Calculated properties

| compound | symmetry | case | functional | remark | result |
|---|---|---|---|---|---|
| AgIrRu2 | Pmmm | - | rSCAN | - | density of states within about 0.4 eV of the Fermi level 1.165 states/eV per atom |
| InGaTe2 | P4/mmm | neutral Ga vacancy, 32-atom cell | GGA-PBEsol | - | density of states within about 0.4 eV of the Fermi level 0.401 states/eV per atom |
| B2 rhodium aluminide | - | - | GGA-PBEsol | - | density of states within about 0.4 eV of the Fermi level 0.326 states/eV per atom; shear modulus (Hill average) 105.0 GPa; Young's modulus (Hill average) 270.4 GPa; elastic constant C11 330.3 GPa; elastic constant C12 153.7 GPa; elastic constant C44 117.8 GPa |
| Hf2ZrNbO8 | Amm2 | neutral Nb interstitial, 24-atom cell | PW91 | doubtful | density of states within about 0.4 eV of the Fermi level 0.374 states/eV per atom |
| MoS4V | P-6m2 | neutral Va_S defect (next to 3 Mo), 24-atom host supercell | r2SCAN+D3(BJ) | - | density of states within about 0.4 eV of the Fermi level 0.217 states/eV per atom; spin polarisation near the Fermi level -35.06 %; net spin moment of the cell 3.702 μB; largest spin moment on one atom 0.845 μB |
| TaWMo2 | P2/m | Ti substituting for W, 12.5% Ti | GGA-PBE | - | density of states within about 0.4 eV of the Fermi level 0.510 states/eV per atom |
| Bi3Sn3Th2 | R-3m | Sb_Sn defect, site fraction 1/12 | GGA-PBEsol | - | density of states within about 0.4 eV of the Fermi level 0.586 states/eV per atom |
| CsCl-type AuMg | - | - | vdW-DF-cx | - | density of states within about 0.4 eV of the Fermi level 0.277 states/eV per atom |